## F-doped 2H-WSe2 (P63/mmc) with 2.08% of Se sites substituted (6.7×10²⁰ cm⁻³), bulk layered crystal, periodic array of neutral dopants, at the undoped r2SCAN+rVV10 lattice, site symmetry m, no spin-orbit coupling
TASK on r2SCAN+rVV10 geometries results
remark: not checked against measurements; another form is close in energy, and other methods may prefer it
share of the conduction band edge on F: 0.7 %
spin splitting of the conduction band edge (minority minus majority): -0.002 eV